Relaxed structures from a DFT study of a free-standing (010) film of 10 cation layers cut from β (C2/m) Ga2O3; indexed on a 12.2 × 3.0 × 5.8 Å cell, in-plane lattice relaxed, with areas as cut, bare

They can include metastable forms, forms that only their symmetry keeps from distorting, and reference structures, such as a clean host or a free molecule. Many lattices were held, and may come from another functional. Learned potentials proposed many of the starting structures, and made any amorphous part.

A film (40 Ga and 60 O atoms), relaxed in r2SCAN+rVV10 with the lattice free:
100
Lattice="5.8866 -0.0378 0 2.8567 11.5628 0 0 0 30.7" pbc="T T F"
O 4.099 3.985 6.979
O 4.683 7.536 6.976
Ga 4.39 5.761 7.281
O 2.515 1.772 8.517
Ga 3.136 3.677 8.502
O 2.909 5.663 8.517
O 5.867 5.86 8.521
Ga 5.64 7.846 8.503
O 6.25 9.758 8.517
Ga 2.953 -0.017 8.777
O 1.586 3.719 9.937
Ga 5.881 4.697 9.884
Ga 2.888 6.828 9.88
O 7.184 7.81 9.932
O 4.433 0.051 9.961
O 4.33 11.479 9.96
O 4.317 3.672 10.053
O 4.452 7.853 10.05
Ga 1.463 1.822 10.159
Ga 7.3 9.707 10.159
Ga 4.448 1.082 11.485
Ga 3.068 3.963 11.521
O 5.89 5.674 11.486
O 2.876 5.854 11.484
Ga 5.693 7.564 11.523
Ga 4.316 10.447 11.484
O 6.08 1.893 11.567
O 2.813 1.971 11.58
O 2.684 9.634 11.566
O 5.951 9.555 11.58
O 4.396 0.065 13.045
O 1.632 3.795 13.044
Ga 5.885 4.663 13.025
Ga 2.878 6.864 13.024
O 7.132 7.732 13.043
O 4.37 11.462 13.044
Ga 1.404 1.81 13.107
O 4.247 3.826 13.06
O 4.516 7.701 13.062
Ga 7.361 9.717 13.107
Ga 4.422 1.071 14.587
O 6.058 1.908 14.602
O 2.784 1.97 14.596
Ga 3.017 3.951 14.568
O 5.894 5.67 14.576
O 2.872 5.857 14.575
Ga 5.749 7.575 14.569
O 2.708 9.619 14.601
O 5.983 9.556 14.595
Ga 4.346 10.455 14.586
O 4.388 0.056 16.126
Ga 1.379 1.813 16.132
O 1.612 3.794 16.105
O 4.224 3.819 16.099
Ga 5.861 4.654 16.114
Ga 2.908 6.871 16.114
O 4.544 7.708 16.099
O 7.156 7.732 16.105
Ga 7.389 9.714 16.132
O 4.38 11.47 16.125
O 6.033 1.9 17.639
Ga 2.991 3.954 17.593
Ga 5.777 7.572 17.593
O 2.734 9.626 17.64
Ga 4.395 1.063 17.677
O 2.763 1.969 17.657
O 5.886 5.661 17.656
O 2.883 5.865 17.656
O 6.005 9.557 17.656
Ga 4.371 10.463 17.675
O 1.582 3.792 19.121
O 4.202 3.833 19.134
O 4.568 7.692 19.134
O 7.187 7.733 19.12
O 4.393 0.053 19.217
Ga 1.324 1.801 19.177
Ga 5.833 4.646 19.216
Ga 2.935 6.881 19.215
Ga 7.442 9.725 19.179
O 4.378 11.474 19.214
Ga 2.932 3.944 20.541
Ga 5.838 7.583 20.541
O 2.804 9.472 20.647
O 5.97 2.051 20.65
O 5.848 5.677 20.74
O 2.921 5.85 20.739
Ga 4.406 1.027 20.82
O 2.815 2.046 20.768
O 5.961 9.481 20.763
Ga 4.369 10.496 20.816
Ga 1.441 5.782 21.923
O 1.498 0.096 22.18
Ga 1.271 2.083 22.197
O 1.882 3.994 22.184
O 6.89 7.533 22.183
Ga 7.51 9.439 22.198
O 7.283 11.425 22.183
Ga 2.878 11.561 23.419
O 6.201 1.735 23.724
O 2.586 9.785 23.722
